First-principles data

| Formula | Space group | Method | Remark | Excess enthalpy over a mechanical mixture of P3m1 Sb2CuCS2 and P3m1 Sb2NiCS2 [meV/atom] |
|---|---|---|---|---|
| Sb4CuNiC2S4 | Cm | PET-OMat-S (machine-learned potential) | doubtful | 2.624 |